Calculated properties

missing O atom near the interface of amorphous ZrO2 with amorphous Al2O3, 0.1 Å into the amorphous Al2O3 from interface 1, at a site bonded to 1 Al + 2 Zr by r2SCAN (remark: one site in one model; one charge is only metastable; the glass itself may hold the carrier; the defect moves or rebonds away from this site; a nearby site is lower; a lower state of another sort isn't counted; the same calculation in HSE06 missed its lab check) → transition level above valence band of amorphous ZrO2 (+1/0) 4.76 eV
hydrogen interstitial near the heterointerface of an amorphous ZrO2 film on amorphous SiO2, 4.6 Å into the amorphous ZrO2 from interface 1, bonded to 1 O at charge +1, bonded to 3 Zr at charge -1 by HISS (remark: one site in one model; one charge is only metastable; the glass itself may hold the carrier; the H stays a proton, with its electrons on the stack's own atoms; the same calculation in HSE06 missed its lab check) → transition level above valence band of amorphous ZrO2 (+1/0) 6.03 eV